DFT results

| Formula | Symmetry | Functional | Result |
|---|---|---|---|
| CsLi₂Bi | R3̄m, #166 | r2SCAN+rVV10 | theoretical minimum direct band gap 0.60 eV |
| B₁₅PN₁₆ | C2/m, #12 | HSE06+D3 | ρ_calc 2.29 g cm⁻³; signed distance to the hull of all other phases (positive above) 69 meV atom⁻¹ |